{"formula": "TiSn2S6", "sg": "No. 148", "xc": "MS1", "remark": "doubtful: it includes the strain energy of another functional's geometry", "formation energy [eV per atom]": -0.66}